* Cs₂VBr₆ (Fm3̄m, cubic), substitutional Pb on the vanadium site, on 1 of 4 sublattice sites: DFT-HSE06 cell spin magnetic moment 3 Bohr magnetons, maximum local spin moment 1.100 Bohr magnetons
* MgAg₂SiS₄ (I4̄2m, tetragonal), neutral Mg-site vacancy, supercell size: 32 atoms: DFT-r2SCAN (remark: doubtful: the moment doesn't fit the electron count, so bands are partly filled on this k-mesh) cell spin magnetic moment 1.778 Bohr magnetons, maximum local spin moment 0.126 Bohr magnetons
* tetragonal barium tungstate, substitutional Bi on the W site, on 1 of 4 sublattice sites: DFT (LDA) cell spin magnetic moment 1 Bohr magnetons, maximum local spin moment 0.182 Bohr magnetons
* Ti₂HgCl₄ (P1̄, triclinic), substitutional S on the Cl site (site 2 of 2), on 1 of 16 sublattice sites: HSE06+D3(BJ) cell spin magnetic moment 1 Bohr magnetons, maximum local spin moment 1.438 Bohr magnetons
* ordered BaSe₀.₅Te₀.₅ (P4/mmm, tetragonal), neutral Ba-site vacancy (next to 4 Se and 2 Te), supercell size: 32 atoms: r2SCAN+rVV10 (remark: doubtful: the moment doesn't fit the electron count, so bands are partly filled on this k-mesh) cell spin magnetic moment 1.787 Bohr magnetons, maximum local spin moment 0.253 Bohr magnetons
* Y₂H₂BrI₃ (P3m1, trigonal), neutral H-site vacancy (site 1 of 2), supercell size: 32 atoms: r2SCAN+D3(BJ) cell spin magnetic moment 1.002 Bohr magnetons, maximum local spin moment 0.169 Bohr magnetons
* rutile MgF2 (P42/mnm), Ag substituting for Mg, 1 in 8: DFT-PBEsol cell spin magnetic moment 1 Bohr magnetons, maximum local spin moment 0.589 Bohr magnetons
* CuZnF₅ (C2/c, monoclinic), neutral F-site vacancy (site 1 of 3), supercell size: 28 atoms: HLE16 (remark: not the ground state) cell spin magnetic moment 4.998 Bohr magnetons, maximum local spin moment 0.881 Bohr magnetons
* Sr2MnS2F2 (P-4m2), In substituting for Mn, 1 in 4: DFT-PBEsol cell spin magnetic moment 4.074 Bohr magnetons, maximum local spin moment 3.871 Bohr magnetons
* Na₂AgTlF₆ (R3, rhombohedral), neutral Na-site vacancy (site 2 of 2), supercell size: 30 atoms: AM05 cell spin magnetic moment 1 Bohr magnetons, maximum local spin moment 0.405 Bohr magnetons
* potassium uranate (I4/mmm, tetragonal), neutral O-site vacancy (2-fold site), supercell size: 35 atoms: PBEsol+U cell spin magnetic moment 2 Bohr magnetons, maximum local spin moment 1.347 Bohr magnetons
* aluminum vanadate (P2/c, monoclinic), neutral O-site vacancy (next to 2 Al and 1 V), supercell size: 24 atoms: DFT-r2SCAN cell spin magnetic moment 2 Bohr magnetons, maximum local spin moment 0.754 Bohr magnetons